Simulation summary

Calculations on Al4As3P in No. 38 with DFT (LDA) yield a longitudinal wave velocity of the polycrystalline aggregate of 6.279 km/s, a polycrystalline shear wave velocity of 3.575 km/s and an elastic Debye temperature θD of 424.0 K.
Calculations on CSi10Sn in No. 21 with GFN1-xTB (tight binding) yield a longitudinal wave velocity of the polycrystalline aggregate of 7.624 km/s, a polycrystalline shear wave velocity of 4.167 km/s and an elastic Debye temperature θD of 507.6 K.
Calculations on gallium phosphide (GaP) with PBE+D3 yield a longitudinal wave velocity of the polycrystalline aggregate of 5.991 km/s, a polycrystalline shear wave velocity of 3.526 km/s and an elastic Debye temperature θD of 423.9 K. In experiments on it, the longitudinal speed of sound is 6.32 km/s (298 K), the transverse speed of sound is 3.75 km/s and the Debye temperature is 446 K (sphalerite).
With DFT (PBEsol), we obtain for SSe3Te2Zn6 in No. 1 a longitudinal wave velocity of the polycrystalline aggregate of 4.310 km/s, a polycrystalline shear wave velocity of 2.341 km/s and an elastic Debye temperature θD of 280.6 K.
With PET-MAD-S 1.6 (machine-learned potential), we obtain for Al5As3InP2Sb in No. 8 a longitudinal wave velocity of the polycrystalline aggregate of 5.465 km/s, a polycrystalline shear wave velocity of 3.105 km/s and an elastic Debye temperature θD of 356.6 K.
Calculations on elpasolite AlF6K2Li in No. 225 with SevenNet-0 (machine-learned potential) yield a longitudinal wave velocity of the polycrystalline aggregate of 5.315 km/s, a polycrystalline shear wave velocity of 2.929 km/s and an elastic Debye temperature θD of 416.6 K.
With DFT (PBE), we obtain for Al4N6ScY in No. 8 a longitudinal wave velocity of the polycrystalline aggregate of 8.639 km/s, a polycrystalline shear wave velocity of 4.965 km/s and an elastic Debye temperature θD of 756.8 K.
With DFT (PBE), we obtain for silicon (Si) a longitudinal wave velocity of the polycrystalline aggregate of 8.728 km/s, a polycrystalline shear wave velocity of 5.274 km/s and an elastic Debye temperature θD of 635.4 K. Experiment gives it a longitudinal speed of sound of 8600 m/s, a transverse speed of sound of 5.5 km/s and a Debye temperature of 645 K (cubic, single crystal).
Calculations on B1 cadmium oxide with DFT (PBEsol) (remark: doubtful) yield a longitudinal wave velocity of the polycrystalline aggregate of 5.108 km/s, a polycrystalline shear wave velocity of 2.534 km/s and an elastic Debye temperature θD of 359.9 K. In experiments on it, the Debye temperature is 415 K (cubic).
With DFT (PBEsol), we obtain for AlAs3GaIn in No. 44 a longitudinal wave velocity of the polycrystalline aggregate of 4.769 km/s, a polycrystalline shear wave velocity of 2.669 km/s and an elastic Debye temperature θD of 304.5 K.
With DFT (PBEsol), we obtain for zinc-blende ZnO a longitudinal wave velocity of the polycrystalline aggregate of 5.877 km/s, a polycrystalline shear wave velocity of 2.609 km/s and an elastic Debye temperature θD of 384.6 K. In the lab, ZnO (hexagonal, point group 6mm, P63mc) shows a longitudinal speed of sound of 6400 m/s (single crystal, extensional mode). In the lab, ZnO (zincite, P63mc) shows a transverse speed of sound of 2.803 km/s (polycrystal, 298 K, 99% dense, ultrasonic interferometry) and a Debye temperature of 410 K (polycrystal, 298 K, from elastic constants, 99% dense).
With DFT (r2SCAN), we obtain for zinc-blende copper(I) bromide a longitudinal wave velocity of the polycrystalline aggregate of 3.506 km/s, a polycrystalline shear wave velocity of 1.470 km/s and an elastic Debye temperature θD of 175.1 K. Measurements on it find a longitudinal speed of sound of 3.33 km/s (single crystal, low temperature, resonant Brillouin scattering) and a Debye temperature of 207 K (300 K).
Calculations on Co2Cu in P-3m1 with DFT (PBEsol) yield a longitudinal wave velocity of the polycrystalline aggregate of 5.895 km/s, a polycrystalline shear wave velocity of 3.160 km/s and an elastic Debye temperature θD of 475.3 K.
Calculations on gallium antimonide (GaSb) with DFT (PBEsol) (remark: doubtful: the smearing may have much effect on the result) yield a longitudinal wave velocity of the polycrystalline aggregate of 3.917 km/s, a polycrystalline shear wave velocity of 2.282 km/s and an elastic Debye temperature θD of 246.7 K. When it is measured, the longitudinal speed of sound is 4.3 km/s, the transverse speed of sound is 2.52 km/s and the Debye temperature is 266 K.
Calculations on Ag2CuRh in No. 65 with DFT (PBEsol) yield a longitudinal wave velocity of the polycrystalline aggregate of 4.707 km/s, a polycrystalline shear wave velocity of 2.282 km/s and an elastic Debye temperature θD of 312.0 K.
With DFT (PBE), we obtain for AsLi4P3Zn4 in No. 215 a longitudinal wave velocity of the polycrystalline aggregate of 5.681 km/s, a polycrystalline shear wave velocity of 3.519 km/s and an elastic Debye temperature θD of 455.6 K.